Calculated properties

rubidium lithium silver bromide RbLiAg2Br4 (space group I222), neutral Br vacancy, 32-atom cell, from the pure elements by DFT-HSE06 (remark: doubtful: it includes the strain energy of another functional's geometry) -> formation enthalpy 3.33 eV
As7P5Te12 (space group Cm) by r2SCAN+D3(BJ) -> average distance from As to its 3 nearest neighbors 2.687 Å, average distance from P to its 3 nearest neighbors 2.641 Å
Tl2HfSe3 (space group P21/m) by rVV10 (remark: doubtful) -> effective mass of electrons 0.62 m_0
hafnium cobalt germanide Hf4Co7Ge6 (space group Im-3m), Sb-on-Co substitution (6-fold site), 1 in 14 by DFT-PBEsol -> DOS within ~0.4 eV of EF 0.706 states/eV per atom
MgHg2Te3 (space group Cc), (010) surface, 20.6 Å film by HISS (remark: doubtful: it includes the strain energy of another functional's geometry) -> surface energy γ 0.27 J/m^2
V6PtIn (space group Pm-3), Au substituting for Pt, 1 in 4 by DFT (LDA) -> DOS within ~0.4 eV of EF 1.306 states/eV per atom
zinc molybdenum oxide (ZnMoO4) (space group P2/c), Pb-on-Zn substitution, 1 in 8 by DFT-r2SCAN -> ΔE_sub 1.61 eV
Sc4MoAl3 intermetallic (space group I4/mmm), neutral Al vacancy (8-fold site), 32-atom cell, from the pure elements by DFT-PBEsol -> formation enthalpy 2.18 eV
HfSTe (space group P2_1/m) by DFT (LDA) -> DOS within ~0.2 eV of EF 0.117 states/eV per atom
sodium mercury fluoride NaHgF3 (space group R3c), neutral Na vacancy, 40-atom cell by DFT-r2SCAN -> avg. 1NN radial relaxation around the defect (+ outward, − inward) 0.218 Å, largest atomic shift in the host crystal 0.339 Å
WMo (space group Fd-3m), (111) surface, 10.9 Å film by DFT (LDA) (remark: doubtful: it includes the strain energy of another functional's geometry) -> surface energy γ 3.96 J/m^2
In3Ga2As2Sb3 (space group R3m), (11-20) surface, 4.4 Å film by PET-OMat-S (machine-learned potential) -> surface energy γ 0.34 J/m^2
Sr2Pd3Au3Ga2 intermetallic (space group C2/m) by MACE-MPA-0 (machine-learned potential) -> G_VRH 22.79 GPa, E_VRH 61.53 GPa, highest Γ-point phonon frequency of the simulation cell 221.8 1/cm, Poisson's ratio (Voigt–Reuss–Hill average) 0.350, polycrystalline longitudinal sound velocity 3.239 km s⁻¹, vt (polycrystal) 1.555 km s⁻¹
scandium zirconium sulfide ScZrS (space group P4/nmm) by SG4 (remark: doubtful: it includes the strain energy of another functional's geometry) -> E_f -1.22 eV/atom
TaW2S6 (space group Cm) by r2SCAN+D3(BJ) -> average interlayer distance d 6.069 Å
Ag3Zn3Al2 intermetallic (space group C2/m), (010) facet, 11.4 Å film by SCAN+rVV10 -> work function φ 4.62 eV
La5As4S (space group Fmmm), Al-on-As substitution (site 1 of 2), 1 in 12 by DFT-PBEsol -> ΔE_sub 3.53 eV
beryllia (BeO) (space group P4_2/mnm), As-on-O substitution, 1 in 16 by DFT-r2SCAN -> total magnetic moment per cell 1 Bohr magnetons, maximum local spin moment 0.262 Bohr magnetons
lanthanum platinum arsenide LaPtAs (space group I4_1md), (110) facet, 8.9 Å film by DFT-r2SCAN -> IP 3.67 eV
titanium(II) sulfide (TiS) (space group I4_1md), (110) facet, 11.3 Å film by SevenNet-0 (machine-learned potential) -> surface energy γ 0.79 J/m^2
Nb14WZn intermetallic (space group P4/mmm), neutral Zn-on-Nb antisite defect (site 2 of 5), 32-atom cell, from the pure elements by DFT-r2SCAN -> formation enthalpy -0.16 eV
rubidium sodium gold antimonide Rb3Na2AuSb2 (space group R-3m), (10-10) facet, 8.3 Å film by DFT-r2SCAN -> surface energy γ 0.50 J/m^2
MgHfZrAg, (110) film, about 9 Å thick by SG4 -> work function φ 3.74 eV
SrSiS3 (space group Pm-3m) by MS2 -> cell volume per atom 20.1 Å³/atom
InGa6Sb7 (space group P1), neutral Sb vacancy (site 4 of 4), 28-atom cell, from the pure elements by DFT-PBEsol -> formation enthalpy 2.40 eV
wolframite-type magnesium molybdate (space group P2/c), (001) facet, 7.3 Å film by DFT-PBEsol -> IP 7.06 eV
PtPb2 (space group I4/mcm), (100) surface, 13.9 Å film by HISS+SOC -> work function φ 3.84 eV
HfTaSi2C4 (space group P3m1) by DFT-PBEsol -> DOS within ~0.4 eV of EF 0.255 states/eV per atom
Lu4SeS3 (space group Pm-3m) by DFT (LDA) (remark: doubtful: it includes the strain energy of another functional's geometry) -> E_f -1.95 eV/atom
Ta4WMo5 (space group P4/mmm), (110) surface, 6.8 Å film by r2SCAN+SOC -> work function φ 4.71 eV
cesium yttrium zinc selenide CsYZnSe3 (space group Cmcm), Sb-on-Se substitution (4-fold site), 1 in 18 by DFT-r2SCAN -> length of lattice vector a 4.173 Å, lattice constant b 16.31 Å, lattice parameter c 10.96 Å, average nearest-neighbor distance at the 4-coordinate dopant site 2.864 Å, lattice volume change on a per-atom basis 1.696 %
Sn5STe4 (space group R-3m) by DFT-PBEsol -> cell volume per atom 29.4 Å³/atom